Calculated properties

| formula | system | method | remark | result |
|---|---|---|---|---|
| bilayer-stepped 4H-SiC(000-1), otherwise H-saturated | reaction SiH2Cl* + H* → SiH2* + HCl(g) (elimination from an adsorbed fragment; the group's Cl leaves with the other site's H, and its Si atom bonds to that site) at an atom of a step's edge and a top atom bonded to it (Si-SiH2Cl and C-H), surface supercell of 2.62 nm² | HSE06-D3(BJ)//r2SCAN+rVV10 | not checked against measurements | activation barrier 2.88 eV; reverse activation barrier measured from the adsorbed final state 0.15 eV; overall barrier height, largest energy difference between any state and a later, higher one, counting desorption 3.08 eV |
| bare Ge(111), with adatoms and rest atoms (2×2) | etch step SF4(g) → F (on 1 Ge) + SF3 (on 1 Ge) (SF4 breaking its S-F bond), in-plane cell area of 1.66 nm² | rev-vdW-DF2//r2SCAN+rVV10 | not checked against measurements | activation barrier relative to the adsorbed reactants 0.06 eV; transition-state energy relative to the separated reactants -0.39 eV; reverse barrier 1.67 eV; overall energy barrier (largest rise from any state to a later one) 0.06 eV |
| hydroxylated α-cristobalite SiO2(101) (single silanols, 4.9 OH/nm²) | reaction O-H* + SiMe2(OMe)2 → O-SiMe2(OMe)* + MeOH (first ligand exchange), simulation cell of area 1.63 nm² | HSE06-D3(BJ)//r2SCAN+rVV10 | r2SCAN+rVV10 missed its lab check on barriers; a higher saddle may lie on the way | energy barrier relative to the adsorbed reactants 1.27 eV; transition-state energy relative to the separated reactants 0.27 eV; E(TS) − E(adsorbed products) 1.51 eV |
| GaN(0001), with three Cl for every four top Ga atoms | etch step *GaCl2 + *N + HF(g) + HF(g) → *GaCl2-F + *N-H + HF(g), where F is shared with Ga and Ga (HF splitting its H-F bond over GaCl2 and N, with a second HF as the proton's relay), 1.05 nm² cell | rev-vdW-DF2//r2SCAN+rVV10 | not checked against measurements; a higher saddle may lie on the way; other bonds change too; the polar slab has an unscreened field; the saddle covers only a later part of the step | activation barrier relative to the adsorbed state 1.85 eV; transition-state energy relative to the separated reactants 1.13 eV; maximum energy climb along the path through desorption, from any state to a later one 1.85 eV |
| β-Si3N4(10-10) with 4.5 × 10¹⁴ NH2/cm² and 4.5 × 10¹⁴ NH/cm² | etch step (*N)3Si(NH2) + HF(g) + NH3(g) → (*N)3SiF + NH3(g) + NH3(g) (HF replacing NH2, with NH3 as the proton's relay), in-plane cell area of 1.32 nm² | r2SCAN+rVV10 | this method missed its lab check on barriers | activation barrier relative to the adsorbed reactants 0.80 eV |
| otherwise H-covered Si(001)-2×1 | reaction SiCl4(g) → SiCl3* + Cl* (dissociative adsorption) at neighbouring atoms of two dimers in one row (bare Si and bare Si), 2.36 nm² cell | rev-vdW-DF2//r2SCAN+rVV10 | r2SCAN+rVV10 missed its lab check on barriers | activation barrier relative to the adsorbed state 0.25 eV; transition-state energy relative to the separated reactants -0.14 eV; reverse barrier 2.54 eV; overall energy barrier (largest rise from any state to a later one) 0.25 eV |
| clean bixbyite-type In2O3(111) | etch step *InF2 + HF(g) → *InF2-F + H (on 1 O), where F is shared with In and In (HF splitting its H-F bond; once the site has reacted with 2 HF), in-plane cell area of 1.78 nm² | RPBE//r2SCAN+rVV10 | not checked against measurements; a lower path may exist | activation barrier relative to the adsorbed reactants 1.57 eV; transition-state energy relative to the separated reactants 0.92 eV; reverse barrier 0.46 eV |
| fluorinated bixbyite Y2O3(111), with 3.1 F per nm² | ligand transfer F* + TiCl4 → Cl* + TiFCl3, which hands Cl to a top Y atom (originally bonded to 3 O and 3 F), 1.94 nm² cell | rev-vdW-DF2//r2SCAN+rVV10 | r2SCAN+rVV10 missed its lab check on barriers; the products lie above the transition state; the reagent may bind far more strongly at the surface's O; the saddle covers only part of the step | activation barrier relative to the adsorbed state 1.03 eV |
| bare Al(111) surface | reaction F* + SiF3* → SiF4 (ligand's removal by a reducing agent's fragment; following SiF4 → SiF3* + F*; the grafted Si is bonded to one Al of the surface), surface supercell of 1.10 nm² | r2SCAN+rVV10 | not checked against measurements; the reference surface isn't in its lowest form | activation barrier 0.37 eV |
| hydroxylated hexagonal-phase La2O3 (0001) (OH coverage = 10.0 nm⁻²) | reaction O-AlMe(OiPr)* + H2O → O-Al(OH)(OiPr)* + CH4 (co-reactant's ligand exchange; following O-H* + AlMe2(OiPr) → O-AlMe(OiPr)* + CH4; the grafted Al is bonded to one O and one OH of the surface), surface supercell of 1.20 nm² | RPBE//r2SCAN+rVV10 | r2SCAN+rVV10 missed its lab check on barriers | activation barrier relative to the adsorbed state 1.11 eV; transition-state energy relative to the separated reactants 0.98 eV; reverse activation barrier measured from the adsorbed final state 2.48 eV |
| Si0.5Ge0.5(100), with OH on each dimer's Si and H on its Ge, on alternate sides of the row | reaction O-H* + ZnEt2 → O-ZnEt* + C2H6 (first ligand exchange), 1.22 nm² cell | ωB97M-V//r2SCAN+rVV10 | r2SCAN+rVV10 missed its lab check on barriers; one random arrangement of the alloy | activation barrier relative to the adsorbed state 1.00 eV; transition-state energy relative to the separated reactants 0.17 eV; reverse activation barrier measured from the adsorbed final state 1.84 eV; overall barrier height, largest energy difference between any state and a later, higher one, counting desorption 1.00 eV |
| otherwise clean GaSb(110) | reaction SH* → S* + H* (decomposition of an adsorbed fragment; the group's H moves to a surface Sb atom that is three or more bonds from its site, and its S atom bonds to a surface Sb atom that is bonded to its site) at two bonded surface atoms (Ga-SH and Sb-H), 1.58 nm² cell | rev-vdW-DF2//r2SCAN+rVV10 | r2SCAN+rVV10 missed its lab check on barriers | activation barrier 1.62 eV; reverse barrier 0.10 eV |
| InP (110) surface, no adsorbates | etch step XeF2(g) → 2 F (each on 1 In) + Xe (near the surface, with no covalent bond to it) (XeF2 breaking its Xe-F bond), cell area 1.47 nm² | HSE06-D3(BJ)//r2SCAN+rVV10 | not checked against measurements | activation barrier relative to the adsorbed state 0.31 eV; transition-state energy relative to the separated reactants -0.33 eV; reverse barrier 3.37 eV |
| OH-terminated α-Al2O3(0001) with a bridging-OH coverage of 15.3 per nm² | reaction O-AlMe(OiPr)* + O3 → O-AlMe(OCMe2-OOOH)* (oxidant's insertion; following O-H* + AlMe2(OiPr) → O-AlMe(OiPr)* + CH4; the grafted Al is bonded to one O and one OH of the surface), surface supercell of 1.37 nm² | HSE06-D3(BJ)//r2SCAN+rVV10 | not checked against measurements; a barrierless path may exist; a higher saddle may lie on the way; a lower path may exist; a spin crossing wasn't calculated; an electron probably moves on adsorption; its electronic state is in doubt; one determinant describes ozone poorly; the surface has already gained unpaired spins | activation barrier relative to the adsorbed state 0.95 eV |
| (10-14) MgCl2 surface | ligand transfer Cl* + SiI(CH3)3 → I* + SiCl(CH3)3, which hands I to a top Mg atom (originally bonded to 5 Cl), cell area 1.56 nm² | r2SCAN+rVV10 | this method missed its lab check on barriers | activation barrier relative to the adsorbed state 1.19 eV; transition-state energy relative to the separated reactants 0.56 eV; reverse reaction barrier with the products still adsorbed 0.56 eV |
| clean AlN(10-10) | reaction N2H4(g) → NH2* + NH2* (dissociative adsorption; NH2 goes to the Al atom and NH2 to the N atom) at two bonded surface atoms (bare Al and bare N), 1.23 nm² cell | HSE06-D3(BJ)//r2SCAN+rVV10 | r2SCAN+rVV10 missed its lab check on barriers; a lower path may exist; a spin crossing wasn't calculated; one fragment hasn't reached its own site | activation barrier relative to the adsorbed state 1.88 eV; transition-state energy relative to the separated reactants -0.80 eV |